First-principles data

According to HSE06, CrRh2Sn (space group Fm-3m, cubic) has a theoretical band gap of 0.00 eV.
According to r2SCAN, ordered PbS0.2Te0.8 (space group R-3m, rhombohedral) (ε_biax = +2.25% in the (11-20) plane) has a mean electron mass of 0.16 m_e.
At the PBEsol level, YHfTaO6 (space group P-31c, trigonal) shows a volume of 13.0 Å³/atom.
At the PBEsol level, ScRhSnAl4 (space group P4/mmm, tetragonal) shows a lowest optical phonon at the zone centre (negative if imaginary) of 114.5 cm⁻¹.
At the MEAM (force field) level, Mn3CoNi4 (space group P4/mmm, tetragonal) shows a volume of 11.5 Å³/atom.
At the SevenNet-l3i5 (machine-learned potential) level, Lu5Se4P (space group I4/mmm, tetragonal) shows an elastic constant C44 of 17.67 GPa, a Poisson's ratio (Hill average) of 0.334, a longitudinal speed of sound in a polycrystal of 3.721 km/s, a transverse speed of sound in a polycrystal of 1.860 km/s and an elastic Debye temperature of 220.9 K.
According to PBEsol, FeCo5 (space group Cmmm, orthorhombic) has a volume of 10.5 Å³/atom.
At the PBEsol level, InSc2Al4N7 (space group R3m, rhombohedral) shows a mean electron mass of 0.37 m_e.
According to r2SCAN-L, Ca2MgNi4Ga3 (space group P-4m2, tetragonal) (remark: doubtful: it includes the strain energy of another functional's geometry) has an energy of formation of -0.38 eV/atom.
At the PBEsol+DMFT level, V2TiReS8 (space group Pm, monoclinic) shows a largest lasting moment of a d shell in the paramagnet of 0.275 μB, a largest instantaneous moment of a d shell of 1.785 μB and a mass enhancement of the quasiparticles of 1.161.
At the r2SCAN level, LaCoGe3 (space group I4mm, tetragonal) shows a density of states within about 0.2 eV of the Fermi level of 0.355 states/eV per atom.
At the rVV10 level, nitrogen dioxide (space group P-1, triclinic) (pressurized to 6 GPa) (remark: doubtful) shows a mean electron mass of 1.82 m_e.